First-principles data

DFT-r2SCAN gives Y5Ru [P4/mmm] a colour CIELAB (L*) of 76, a colour CIELAB (a*) of 0.00, a colour CIELAB (b*) of 2 and a colour CIELAB (C*) of 2. DFT-r2SCAN gives trigonal intermetallic Ti₃Ir₂Zn [P3̄m1] a colour CIELAB (L*) of 75, a colour CIELAB (a*) of 7, a colour CIELAB (b*) of 3 and a colour CIELAB (C*) of 7.